Calculated properties

| Formula | Symmetry | System | Method | Remark | Result |
|---|---|---|---|---|---|
| boron nitride | F-43m | point defect Cl_i, most stable configuration on the diffusion path | DFT (r2SCAN) | not checked against measurements | lowest principal value of the force dipole tensor at defect charge q = +1, Fermi level at the top of the valence band (positive when it dilates the crystal) 37.8 eV; intermediate principal double-force moment of the defect (elastic dipole, positive = expansive), charge +1, Fermi level at the top of the valence band 39.5 eV; P_1 in the +1 charge state for E_F = E_v (elastic dipole principal values ordered P_1 ≥ P_2 ≥ P_3, positive for dilatation of the crystal) 72.6 eV |
| alpha-quartz silica | - | point defect Cu_i, most stable geometry for each charge state | DFT (r2SCAN) | a doubtful state; not checked against measurements | lowest principal value of the force dipole tensor at defect charge q = -1, Fermi level at the top of the valence band (positive when it dilates the crystal) -0.1 eV; intermediate principal double-force moment of the defect (elastic dipole, positive = expansive), charge -1, Fermi level at the top of the valence band 11.8 eV; P_1 in the -1 charge state for E_F = E_v (elastic dipole principal values ordered P_1 ≥ P_2 ≥ P_3, positive for dilatation of the crystal) 12.5 eV |
| wurtzite aluminum nitride | - | nearest-neighbor Ti_Al–H_i pair, most stable geometry for each charge state | hybrid DFT (HSE06) | not checked against measurements | lowest principal value of the force dipole tensor at defect charge q = -1, Fermi level at the top of the valence band (positive when it dilates the crystal) 5.1 eV; intermediate principal double-force moment of the defect (elastic dipole, positive = expansive), charge -1, Fermi level at the top of the valence band 14.8 eV; P_1 in the -1 charge state for E_F = E_v (elastic dipole principal values ordered P_1 ≥ P_2 ≥ P_3, positive for dilatation of the crystal) 14.9 eV |
| m-hafnium oxide | - | nearest-neighbor W_Hf–Vac_Hf pair, most stable geometry for each charge state | hybrid DFT (HSE06) | the supercell may bias an open shell's anisotropy; not checked against measurements | lowest principal value of the force dipole tensor at defect charge q = -3, Fermi level at the top of the valence band (positive when it dilates the crystal) -5.3 eV; intermediate principal double-force moment of the defect (elastic dipole, positive = expansive), charge -3, Fermi level at the top of the valence band -0.7 eV; P_1 in the -3 charge state for E_F = E_v (elastic dipole principal values ordered P_1 ≥ P_2 ≥ P_3, positive for dilatation of the crystal) 12.0 eV |
| δ-titanium nitride | - | nearest-neighbor Pd_Ti–Vac_Ti pair, most stable configuration on the diffusion path | DFT (r2SCAN) | a rival form or path lies close; not checked against measurements | lowest eigenvalue of the elastic dipole tensor (positive for lattice expansion) 2.1 eV; second-largest principal component of the elastic dipole tensor (positive if the defect expands the lattice) 6.3 eV; P_1 (elastic dipole principal values ordered P_1 ≥ P_2 ≥ P_3, positive for dilatation of the crystal) 7.7 eV |
| bixbyite indium oxide | Ia-3 | nearest-neighbor Ca_In–Vac_In pair, most stable configuration on the diffusion path | DFT (r2SCAN) | the pair may not be bound; a rival form or path lies close; not checked against measurements | lowest principal value of the force dipole tensor at defect charge q = -4, Fermi level at the top of the valence band (positive when it dilates the crystal) 13.6 eV; intermediate principal double-force moment of the defect (elastic dipole, positive = expansive), charge -4, Fermi level at the top of the valence band 15.2 eV; P_1 in the -4 charge state for E_F = E_v (elastic dipole principal values ordered P_1 ≥ P_2 ≥ P_3, positive for dilatation of the crystal) 22.2 eV |
| rutile tin dioxide | P4_2/mnm | point defect Mg_Sn, most stable geometry for each charge state | hybrid DFT (HSE06) | the supercell may bias an open shell's anisotropy; not checked against measurements | lowest principal value of the force dipole tensor at defect charge q = -1, Fermi level at the top of the valence band (positive when it dilates the crystal) 0.3 eV; intermediate principal double-force moment of the defect (elastic dipole, positive = expansive), charge -1, Fermi level at the top of the valence band 1.2 eV; P_1 in the -1 charge state for E_F = E_v (elastic dipole principal values ordered P_1 ≥ P_2 ≥ P_3, positive for dilatation of the crystal) 5.0 eV |
| 4H-silicon carbide | - | nearest-neighbor F_C–P_Si pair, most stable geometry for each charge state | DFT (r2SCAN) | not checked against measurements | lowest principal value of the force dipole tensor at defect charge q = +2, Fermi level at the top of the valence band (positive when it dilates the crystal) -3.3 eV; intermediate principal double-force moment of the defect (elastic dipole, positive = expansive), charge +2, Fermi level at the top of the valence band 4.9 eV; P_1 in the +2 charge state for E_F = E_v (elastic dipole principal values ordered P_1 ≥ P_2 ≥ P_3, positive for dilatation of the crystal) 16.8 eV |